* surface reaction Mo(NH3)(PF3)3(ads) → Mo(NH3)(PF3)2(ads) + PF3(ads) on Mo/N-terminated β-Mo2N(001): r²SCAN+rVV10//rev-vdW-DF2 (remark: the same calculation in rev-vdW-DF2 missed its lab check; a lower path, on which other bonds change too, may exist; only an estimate, as no saddle converged) E_a from the adsorbed reactant 0.55 eV
* AlGa7As8 (F-43m, no. 216), interstitial silicon, ordered structure, atoms exchanged with the bulk elements: HSE06 hybrid DFT (remark: a lower state may be missing; not checked against measurements) formation energy ΔE_f with the Fermi level at the center of the bandgap 3.94 eV, defect charge state q (E_F at midgap) 2 e, formation energy at the VBM for charge state +2 2.45 eV, formation energy at the VBM for charge state 0 4.27 eV
* nickel monosilicide (Pnma, no. 62), Ge_Si–C_Ni pair with C off-center, isostructural with MnP, 96 sites per supercell, pair at 4.18 Å with a nominal site separation of 3.48 Å, coordination shells sharing no host atoms, 4 silicon and 1 nickel atoms around the carbon: r2SCAN meta-GGA minimum C-Si distance 1.89 Å, off-centre shift of carbon relative to its lattice site 0.92 Å
* β-gallia (C2/m, no. 12), manganese at the gallium position, charge -1, spin 5/2, on the Ga site with 6 O at a mean 2.00 Å, about Cs symmetry, nucleus: Ga with 4 O at 1.84 Å, 3.49 Å from the atom with the most spin, mean of 2 alike: PBEsol on HSE06 geometries ⁶⁹Ga quadrupole coupling constant -15.2 MHz, integrated spin magnetization in the atom's Voronoi volume 0.004 electrons